Simulation summary

crystal  system  method  remark  result
V_O defect in amorphous In-Ga-Zn oxide, In/Ga/Zn = 3/1/1  Fermi level at the conduction band minimum, against ½O2  HSE06  a learned potential made the glass; not checked against measurements  standard deviation over samples of the formation energy at the most stable site, charge +2 0.36 eV; standard deviation over samples of the formation energy at the most stable site, charge 0 0.14 eV
an O vacancy in amorphous InGaZnO4 of low density (5.24 g/cm³)  Fermi level at the conduction band minimum, against ½O2  HISS  a learned potential made the glass; not checked against measurements  standard deviation over samples of the formation energy at the most stable site, charge +2 0.32 eV; standard deviation over samples of the formation energy at the most stable site, charge 0 0.17 eV
H_i in a-In-Ga-Zn-O (In:Ga:Zn = 3:1:2)  Fermi level at the conduction band minimum, against ½H2  HSE06 (relaxed in HSE06)  a learned potential made the glass; not checked against measurements  standard deviation over samples of the formation energy at the most stable site, charge +1 0.10 eV; s.d. across samples of the lowest-energy-site defect formation energy (charge state -1, hydride-only data for charge state -1) 0.18 eV
V_O defect in amorphous In-Ga-Zn oxide, In/Ga/Zn = 5/1/3  Fermi level at the conduction band minimum, against ½O2  HSE06  a learned potential made the glass; not checked against measurements  standard deviation over samples of the formation energy at the most stable site, charge +2 0.11 eV; standard deviation over samples of the formation energy at the most stable site, charge 0 0.20 eV